Simulation summary

crystal & symmetry & system & method & result \\
\hline
Ca3PCl3 & Pm-3m & - & r2SCAN & E$_{f}$ -2.30 eV per atom \\
rutile GeO2 & P42/mnm & -0.8% uniaxial strain along [100] & WC & hole eff. mass (directional harmonic avg.) 1.457 m₀; strain energy E$_{s}$ 0.193 meV atom⁻¹; tension-positive uniaxial stress -0.972 GPa \\